DFT results

According to HSE06 on r²SCAN geometries, interstitial H (charge 0; as H on metal; nearest metals Zn at 1.8 Å, In at 2.1 Å, In at 2.7 Å, Ga at 3.2 Å and In at 3.5 Å) in amorphous InGaZnO₄ quenched at 270 K/ps (remark: not checked against measurements; a learned potential made the glass; the structure isn't a minimum in HSE06; this form is never the stable one in HSE06) has a square root of the second central moment of the full EPR spectrum due to In, Ga and H hyperfine interactions of 42.8 mT, a root-mean-square width of the entire electron spin resonance spectrum arising from indium, gallium and hydrogen hyperfine interactions (neglecting the nucleus that broadens it most) of 16.5 mT and a spin-density participation ratio normalised to a cell of about 170 atoms of 0.041. According to rev-vdW-DF2, lone tin atom on a free-standing one-layer 1H-NbS₂ membrane with one missing S atom in the top face (where it lands from above) has a net atomic charge of Sn from Bader analysis of 0.58 e, a site-projected moment of Sn (Hirshfeld scheme) of 0.00 Bohr magnetons, a total magnetic moment of 0 Bohr magnetons, a distance of closest approach between Sn and S atoms of 2.72 angstrom and a distance of closest approach between Sn and Nb atoms of 3.19 angstrom. At the r²SCAN+rVV10 level, the reaction Ru(dmbd)(CO)3 → Ru(dmbd)(CO)2* + CO* (Ru(dmbd)(CO)3 = tricarbonyl(2,3-dimethylbutadiene)ruthenium) at a full inhibitor layer of ethanol (bound by EtOH → C2H5O* + ½ H2; 6.7 per nm²), less one molecule per cell, on pristine TiN(100) (1.78 nm² cell) (remark: not checked against measurements; its electronic state is in doubt) shows an activation barrier from the adsorbed state of 1.79 eV. At the r²SCAN+rVV10 level, a slab model of the monoclinic Hf₀.₅Zr₀.₅O₂ (110) surface (P21/c, free-standing, 8 cation layers) (Hf and Zr in alternate planes, at +1.5% biaxial strain, bare) (remark: this method missed its lab check) shows a Δd_7,8/d_bulk (cation layers counted from the higher-vacuum-level face) of -17.3 %.